Mg3HgS4 (space group P-43m) by r2SCAN meta-GGA -> depth of the hole polaron level 1.15 eV, energy gain upon hole self-trapping 0.22 eV
Sr6HfO8 (space group Fm-3m) by r2SCAN meta-GGA -> depth of the hole polaron level 1.70 eV, energy gain upon hole self-trapping 0.623 eV
Mg2AuAlS4 (space group I-42m) by r2SCAN meta-GGA -> depth of the hole polaron level 0.63 eV, energy gain upon hole self-trapping 0.22 eV
BaAl(BO3)F2 (space group P-62c) by r2SCAN+rVV10 -> depth of the hole polaron level 2.81 eV, energy gain upon hole self-trapping 1.13 eV
Ba3SiO5 (space group I4/mcm) by r2SCAN meta-GGA -> depth of the hole polaron level 1.26 eV, energy gain upon hole self-trapping 0.50 eV, O-centered hole polaron level depth 1.26 eV
rhombohedral LaOF by r2SCAN+rVV10 -> depth of the hole polaron level 1.97 eV, energy gain upon hole self-trapping 0.56 eV
Ba2HfO4 (space group I4/mmm) by r2SCAN meta-GGA -> depth of the hole polaron level 1.42 eV, energy gain upon hole self-trapping 0.45 eV
Ruddlesden-Popper Ca4Ti3O10 by r2SCAN+rVV10 -> depth of the hole polaron level 1.58 eV, energy gain upon hole self-trapping 0.56 eV
K2NiF4-type Ca2SiO4 by r2SCAN meta-GGA -> depth of the hole polaron level 1.49 eV, energy gain upon hole self-trapping 0.425 eV
beta-ZnMoO4 by r2SCAN meta-GGA -> depth of the hole polaron level 1.48 eV, energy gain upon hole self-trapping 0.423 eV
Ba2InNbO6 (space group Fm-3m) by r2SCAN meta-GGA -> depth of the hole polaron level 1.48 eV, energy gain upon hole self-trapping 0.41 eV
ordered Ge0.5Si0.5O2 (space group I-4) by r2SCAN meta-GGA -> depth of the hole polaron level 2.39 eV, energy gain upon hole self-trapping 1.01 eV
Y4Ga2O9 (space group P21/c) by r2SCAN meta-GGA -> depth of the hole polaron level 2.24 eV, energy gain upon hole self-trapping 0.834 eV
SOF2 (space group P2_1/c) by r2SCAN+rVV10 -> depth of the hole polaron level 1.99 eV, energy gain upon hole self-trapping 0.77 eV, hole polaron hopping barrier 0.284 eV
ZnAlBS4 (space group I-4) by r2SCAN meta-GGA -> depth of the hole polaron level 0.92 eV, energy gain upon hole self-trapping 0.21 eV
Ti3SnO8 (space group P2) by r2SCAN meta-GGA -> depth of the hole polaron level 1.72 eV, energy gain upon hole self-trapping 0.57 eV, O-centered hole polaron level depth 1.72 eV